DFT results

When PbCsI$_{2}$Br (P4/mmm, no. 123) is calculated with PBEsol, the a-axis length is 6.258 Å, the unit-cell parameter c is 5.847 Å, the density ρ is 4.886 g cm⁻³, the avg. NN distance r$_{NN}$ is 3.277 Å and the mean interatomic distance between iodine and its 2 nearest neighbouring atoms is 3.129 Å.
We ran r2SCAN on Al5InP2As3Sb (P1) and found that its directional harmonic mean hole mass ⟨1/m$_{h}$*⟩⁻¹ is 0.317 m0 and its formation energy referenced to the Cm phases of Al$_{6}$P$_{2}$As$_{3}$Sb and In$_{6}$P$_{2}$As$_{3}$Sb is -3.649 meV per atom.
We ran PBE on a (11$\bar{2}$0)-oriented VSiC$_{2}$ surface (R3m, no. 160) (6.2 Å thick layer) and found that its work function Φ is 4.36 eV.
When TiNbRu2 (P4/mmm) (under +1% of biaxial strain in the (001) plane) is calculated with PBE (remark: doubtful), the DOS within ~0.4 eV of E$_{F}$ is 0.835 states/eV per atom.
When PtSSe (P2$_{1}$/m, no. 11) is calculated with optB88-vdW, the formation energy from the elements is -0.44 eV/atom.
When Al$_{3}$RhIr$_{2}$ (P$\bar{3}$m1, no. 164) is calculated with vdW-DF-cx (remark: doubtful: it includes the strain energy of another functional's geometry), the formation energy from the elements is -1.00 eV/atom.
We ran r2SCAN on a neutral Ni monovacancy (site 1 of 6) in ordered PtNi$_{3}$Ge$_{0.5}$Si$_{1.5}$ (Pm, no. 6) (simulation box of 24 atoms) (remark: doubtful: the average over energy may be far from the value at the Fermi level itself, and can even change the other way) and found that its DOS within ~0.4 eV of E$_{F}$ is 0.362 states/eV per atom.
We ran LAK on PtIrTi$_{2}$Si$_{4}$ (Pm, no. 6) (biaxially strained by +1.5% in the ordered crystal's own (100) plane) and found that its DOS within ~0.4 eV of E$_{F}$ is 0.440 states/eV per atom.
When a (10$\bar{1}$0)-oriented ordered Ge$_{0.75}$Si$_{0.25}$ surface (P6$_{3}$mc, no. 186) (H-passivated thin film, t = 10.4 Å) is calculated with PBE, the ionization potential is 4.45 eV.
We ran PBEsol on Y2Sc2In3N7 (Imm2) and found that its computed VBM–CBM gap is 1.17 eV.
We ran PET-OMAD-S (machine-learned potential) on an As substitutional on S (next to 3 Mo) in MoTaS$_{4}$ (P$\bar{6}$m2, no. 187) (site fraction 1/36) (remark: doubtful: it includes the strain energy of another functional's geometry) and found that its substitutional energy is 1.43 eV.
When Zr3S2Se4 (P-3m1) is calculated with HSE06@PBE, the computed maximum gap around the Fermi energy is 1.172 eV and the computed E$_{gap}$ (HOMO-LUMO) is 1.172 eV.
When a Zr substitutional on Y in CaC2-type yttrium dicarbide (site fraction 1/8) is calculated with r2SCAN, the DOS within ~0.4 eV of E$_{F}$ is 0.262 states/eV per atom.
When B$_{4}$PN$_{3}$ (Cm, no. 8) is calculated with LDA, the mean interatomic distance between nitrogen and its 4 nearest neighbouring atoms is 1.623 Å and the mean interatomic distance between phosphorus and its 4 nearest neighbouring atoms is 1.810 Å.
In experiments on Co (Fm-3m), the mean surface energy is 1.95 J/m² (solid at melting point). When a (111)-oriented face-centered cubic cobalt metal surface (16.2 Å thick layer) is calculated with PBE, the surface energy per unit area is 2.08 J/m².
We ran PBE+D3 on β-Mg2P2O7 (C2/m) and found that its computed maximum gap around the Fermi energy is 5.558 eV and its computed E$_{gap}$ (HOMO-LUMO) is 5.558 eV.